First-principles data

At the RPBE level, Si diffusion along the Σ7 (21-30)[0001] symmetric tilt grain boundary in hcp Ru (remark: the same calculation in r2SCAN missed its lab check) shows a segregation energy, E_seg, with respect to the most stable bulk site in Ru (negative for attraction) of -1.31 eV.